Calculated properties

Crystal; Space group; Theory; Density of states within about 0.2 eV of the Fermi level [states/eV per atom]; Energy relative to the Cmmm structure [meV/atom]
TiIr2; Fd-3m; OFR2; 1.252; 438.1